Simulation summary

antipolar orthorhombic (Pbca) Hf0.5Zr0.5O2 with Ti on 6.25% of the cation sites, clamped to the polar phase's (001) plane at -1% biaxial strain, in its own lowest orientation, one quasi-random Hf15Zr15Ti2O64 cell by LDA (remark: not checked against measurements) => smallest pseudocubic lattice constant 4.926 Å, intermediate pseudocubic lattice parameter 5.024 Å, largest pseudocubic lattice parameter 5.134 Å
monoclinic HfO2, space group P21/c, with Ce substituted on 6.25% of the cation sublattice, stress-free, one quasi-random Hf30Ce2O64 cell by PBEsol => smallest pseudocubic lattice constant 5.128 Å, intermediate pseudocubic lattice parameter 5.197 Å, largest pseudocubic lattice parameter 5.298 Å
monoclinic P21/c ZrO2 with 3.12% cation-site Ca doping and 1.56% of O sites vacant for charge compensation, clamped to the polar phase's (001) plane at 0% biaxial strain, in its own lowest orientation, one quasi-random Zr31CaO63 cell by PBEsol (remark: not checked against measurements) => smallest pseudocubic lattice constant 5.055 Å, intermediate pseudocubic lattice parameter 5.259 Å, largest pseudocubic lattice parameter 5.298 Å
antipolar Pbca-Hf0.5Zr0.5O2 with 6.25% of the host cations replaced by tellurium, stress-free, one quasi-random Hf15Zr15Te2O64 cell by r2SCAN+rVV10 (remark: not checked against measurements) => smallest pseudocubic lattice constant 5.031 Å, intermediate pseudocubic lattice parameter 5.086 Å, largest pseudocubic lattice parameter 5.256 Å
tetragonal (P42/nmc) ZrO2 with uncompensated O vacancies on 1.56% of the O sites, clamped to the polar phase's (111) plane at +2% biaxial strain, in its own lowest orientation, Zr32O63 cell by PBEsol (remark: not checked against measurements) => smallest pseudocubic lattice constant 5.102 Å, intermediate pseudocubic lattice parameter 5.102 Å, largest pseudocubic lattice parameter 5.220 Å
monoclinic ZrO2, space group P21/c, with Al on 3.12% and Ta on 3.12% of cation sites, stress-free, one quasi-random Zr30AlTaO64 cell by r2SCAN+rVV10 (remark: not checked against measurements) => smallest pseudocubic lattice constant 5.115 Å, intermediate pseudocubic lattice parameter 5.199 Å, largest pseudocubic lattice parameter 5.296 Å
non-polar orthorhombic (Pbcn) Hf0.5Zr0.5O2 with Ti on 12.5% of the cation sites, stress-free, one quasi-random Hf14Zr14Ti4O64 cell by PBEsol (remark: not checked against measurements) => smallest pseudocubic lattice constant 4.903 Å, intermediate pseudocubic lattice parameter 5.153 Å, largest pseudocubic lattice parameter 5.651 Å
Ti-doped tetragonal Hf0.5Zr0.5O2 (P42/nmc) with 37.5% of the cation sites substituted, stress-free, one quasi-random Ti12Hf10Zr10O64 cell by r2SCAN (remark: not checked against measurements; the tetragonal cell is distorted, and is tetragonal only on average) => smallest pseudocubic lattice constant 4.957 Å, intermediate pseudocubic lattice parameter 5.007 Å, largest pseudocubic lattice parameter 5.281 Å
antipolar orthorhombic (Pbca) ZrO2 with Y on 3.12% of the cation sites, Ga on 3.12% of the cation sites and compensating vacancies on 1.56% of the O sites, stress-free, one quasi-random Zr30YGaO63 cell by LDA (remark: not checked against measurements) => smallest pseudocubic lattice constant 4.993 Å, intermediate pseudocubic lattice parameter 5.042 Å, largest pseudocubic lattice parameter 5.204 Å
O-deficient antipolar orthorhombic (Pbca) ZrO2 with 4.69% of the O sites vacant, uncompensated, stress-free, Zr32O61 cell by r2SCAN+rVV10 (remark: not checked against measurements) => smallest pseudocubic lattice constant 5.035 Å, intermediate pseudocubic lattice parameter 5.053 Å, largest pseudocubic lattice parameter 5.261 Å
polar o-Hf0.5Zr0.5O2 with 6.25% of the cations replaced by Y and 1.56% of the O sites left vacant as compensation, clamped to the polar phase's (001) plane at -2% biaxial strain, in its own lowest orientation, one quasi-random Hf15Zr15Y2O63 cell by r2SCAN (remark: not checked against measurements) => smallest pseudocubic lattice constant 4.965 Å, intermediate pseudocubic lattice parameter 5.172 Å, largest pseudocubic lattice parameter 5.300 Å
tetragonal (P42/nmc) phase of Hf0.5Zr0.5O2 doped with Ca on 3.12% of cation sites, with 1.56% of the O sites vacant for charge compensation, clamped to the polar phase's (001) plane at -2% biaxial strain, in its own lowest orientation, one quasi-random Zr16Hf15CaO63 cell by r2SCAN+rVV10 (remark: not checked against measurements) => smallest pseudocubic lattice constant 4.944 Å, intermediate pseudocubic lattice parameter 5.148 Å, largest pseudocubic lattice parameter 5.201 Å